PBEsol gives LiIn3As2S2 (space group No. 115) a density of 4.671 g/cm³, a mean distance to the nearest neighbour of 2.518 Å, a lattice constant a of 4.187 Å, a lattice constant c of 11.47 Å and a mean distance from the Li site to its 4 nearest neighbours of 2.433 Å.

r²SCAN+D3(BJ) gives C18H12Cl4 (space group No. 2) a density of 1.545 g/cm³, a mean distance to the nearest neighbour of 1.214 Å, a lattice constant a of 7.254 Å, a lattice constant b of 7.301 Å, a lattice constant c of 8.364 Å and a mean distance from the Cl site to its first shell of neighbours of 1.734 Å.

r²SCAN predicts that Cr6FeCoB4 (space group No. 38) ((001) in-plane biaxial strain of -1.6%) has a longest distance from B to its first shell of neighbours of 2.195 Å and a strain normal to the (001) plane of 1.099 %.

PBEsol predicts that Cs2CdZnF6 (space group No. 225) has a lowest optical phonon at the zone centre (negative if imaginary) of 80.81 cm⁻¹.

r²SCAN gives MgTa3Fe8 (space group No. 160) a lattice constant a of 4.838 Å, a lattice constant c of 23.74 Å, a density of 10.49 g/cm³ and a mean distance to the nearest neighbour of 2.552 Å.

PET-OMat-S (machine-learned potential) gives AgMnSnSe4 (space group No. 74) an energy of formation of -0.36 eV/atom.

HSE06 gives Mn3Sn (space group P63/mmc) (+2.4% shear strain between [0001] and [1-100]) a calculated band gap of 0.00 eV.

vdW-DF-cx predicts that MgZn3Se4 (space group No. 156) has a hole mass (harmonic mean over directions) of 0.314 m_e.

PBEsol gives Ba2Ag4Sn3As (space group No. 115) a density of states within about 0.2 eV of the Fermi level of 0.424 states/eV per atom.

optB86b-vdW gives InCuTiCl6 (space group P312) a calculated band gap of 0.17 eV.

HSE06+D3(BJ) gives Ga5H9 (space group I4mm) an onset of strong absorption (10 per μm) of 3.671 eV, a reflectance at 589 nm of 13.79 %, a refractive index at 589 nm of 2.181, an extinction coefficient at 589 nm of 0.000, a refractive index at 193 nm of 1.843 and an extinction coefficient at 193 nm of 1.469.

rev-vdW-DF2 predicts that Hf4PtSe6Te4 (space group P3m1) has a density of states within about 0.4 eV of the Fermi level of 0.240 states/eV per atom.

MACE-MPA-0 (machine-learned potential) predicts that CsK2AsO4 (space group No. 121) (-0.5% uniaxial strain parallel to [110]) has an energy relative to the unstrained cell of 0.027 meV/atom and a uniaxial stress, positive in tension of -0.079 GPa.

PBEsol+D3 predicts that Al2NP (space group No. 160) ((10-10) in-plane biaxial strain of +0.8%) has a volume of 15.0 Å³/atom.

r²SCAN gives InCuGeS3 (space group No. 40) a mean electron mass of 0.97 m_e.

PET-OMat-S (machine-learned potential) predicts that Sr2CdPd4Sb3 (space group P-4m2) has an energy of formation of -0.74 eV/atom.